DFT-LDA run on SrO/BaO superlattice (rock salt, (001) orientation), alternating 1 and 1 cation planes, zero stress (remark: not checked against measurements) finished: energy relative to 0.5 rock-salt SrO + 0.5 rock-salt BaO = 99.8 meV per formula unit